Within r2SCAN, Ga on Zn's site next to a vacancy of In in InGaZnO4 (P2/m) (Ga and Zn ordered in rows, charge -2, on the In site with 6 O at 2.15 to 2.21 Å) (remark: such values missed their lab check) is found to have an initial-state O 1s core-level binding energy shift relative to the pristine crystal for an atom 4.0 Å from the defect center (higher value of 2 inequivalent site types at that distance) of -0.13 eV.